According to HSE06+D3(BJ), trigonal TaPtSe$_4$ (space group P$\bar{3}$m1, no. 164) (superlattice with 1/1 periodicity) has a calculated band gap of 0.00 eV.
According to r2SCAN+D3(BJ), triclinic InHSe (space group P$\bar{1}$, no. 2) has a calculated band gap of 1.78 eV.
At the HSE06 level, triclinic ordered Cu$_2$Sn$_{0.5}$Ge$_{0.5}$S$_3$ (space group P1, no. 1) (superlattice with 2/2 periodicity) shows a calculated band gap of 0.89 eV.
According to HSE06, YHf2N3 (space group P-3m1) has a calculated band gap of 0.00 eV.
At the HISS level, orthorhombic MoNi$_3$Cu$_2$Pd$_2$ (space group Pmm2, no. 25) (superlattice with 1/1 periodicity) shows a calculated band gap of 0.00 eV.
According to MS-PBEl, RuCo (space group Pmma) has a calculated band gap of 0.00 eV.
According to HISS, Ni6MnBi (space group R-3m) (2 + 2 superlattice) has a calculated band gap of 0.00 eV.
At the HSE06 level, tetragonal LaYCd$_6$ (space group P4/mmm, no. 123) (superlattice with 3/3 periodicity) shows a calculated band gap of 0.00 eV.
At the RS-DDH level, ZrSnO4 (space group P-4m2) (1 + 1 superlattice) shows a calculated band gap of 3.66 eV.
At the HSE06 level, Cu3AsSe2S2 (space group Cmm2) (1 + 1 superlattice) shows a calculated band gap of 0.00 eV.
At the LDA level, trigonal ordered Hf$_{0.5}$Ti$_{0.5}$S$_2$ (space group P$\bar{3}$m1, no. 164) (superlattice with 2/2 periodicity) shows a calculated band gap of 0.00 eV.
At the PBEsol+DMFT level, tetragonal Co$_4$Ag$_2$AlSn (space group P4/mmm, no. 123) (superlattice with 1/1 periodicity) shows a calculated band gap of 0.00 eV.
According to PBEsol+DMFT, Nb4MoCo3 (space group P4/mmm) has a calculated band gap of 0.00 eV.
According to HSE06, cubic Ag$_4$InBi (space group F$\bar{4}$3m, no. 216) has a calculated band gap of 0.00 eV.
According to rMS-RPBEl, orthorhombic Sr$_4$Hg$_3$Ga (space group Pmm2, no. 25) has a calculated band gap of 0.00 eV.
According to LDA, cubic FeCo$_2$Si (space group Fm$\bar{3}$m, no. 225) has a calculated band gap of 0.00 eV.